formula, symmetry, functional, result
Mg2Al, C2/m, r²SCAN, CIELAB lightness L* 96; redness (a*) 0.00; yellowness (b*) 0.00; C*ab 0.00
monoclinic CoRuRh2Ir4, "P2/m, No. 10", r²SCAN, Ir 5d electron count per atom (filled states) 7.8; occupied Ir 5d band center relative to the Fermi level -3.81 eV